compound & space group & system & measured & method & remark & result \\
\hline
rhombohedral Ti$_2$CN(11$\bar{2}$0) surface & R$\bar{3}$m & 7.5 Å slab & - & PBEsol & - & average nearest-neighbor distance 2.043 Å; extent of the slab's atomic coordinates along the surface normal 6.067 Å; shortest interatomic distance 1.982 Å \\
quaternary Heusler VFeCoSi & - & neutral Co$_\text{V}$, 32 atoms/cell & - & PW91 & - & electronic DOS in a window of about ±0.4 eV centered on the Fermi energy 0.687 states/eV per atom; spin polarisation near the Fermi level 39.83 %; total spin magnetic moment of the cell 15.9 μ_B; highest spin moment of any atom 1.295 μ_B \\
tetragonal Ba$_2$ZrSnO$_6$ & P4/mmm & - & - & r²SCAN & - & lattice constant a 5.884 Å; lattice parameter c 4.189 Å \\
FeB-type zirconium monosilicide(100) surface & - & 13.9 Å slab & bulk ZrSi (B27, Pnma): band gap = 0 eV (metallic, no gap) & PBEsol & - & calculated VBM–CBM gap 0.0 eV \\
InBr$_3$ (indium(III) bromide) & - & two-dimensional structure & - & PBE & - & VBM depth below vacuum 7.4 eV \\
monoclinic Li$_4$H$_8$O$_4$I$_3$Cl & Pm & - & - & r²SCAN & doubtful: it includes the strain energy of another functional's geometry & formation energy -1.3 eV atom⁻¹ \\
rhombohedral Ga$_3$PO$_7$ & R3m & neutral v$_\text{O}$ (1-fold site), 33-atom supercell, elemental reference states & - & SevenNet-l3i5 (machine-learned potential) & - & formation enthalpy 4.8 eV \\
hexagonal BAs (boron arsenide) & P6$_3$/mmc & two-dimensional structure, number of layers: 4 & - & LDA & doubtful & WF 5.2 eV \\
SbVO4 & P4/nbm & - & - & HSE06 & - & calculated VBM–CBM gap 0.7 eV \\
tetragonal TaMoN & P4/nmm & neutral v$_\text{N}$, 24-atom supercell, elemental reference states & - & PBE & - & formation enthalpy 2.8 eV \\
orthorhombic TaVN$_2$(100) surface & Imm2 & 4.3 Å slab & - & PBEsol & - & surface energy 3.4 J/m² \\
tetragonal Mg$_2$HgSeTe$_2$ & I$\bar{4}$m2 & neutral v$_\text{Mg}$, +2.4% biaxial epitaxial strain on (001) (ordered-phase indexing), 30-atom simulation cell, elemental phases as reference & - & r²SCAN & doubtful: it includes the strain energy of another functional's geometry & formation enthalpy 4.3 eV \\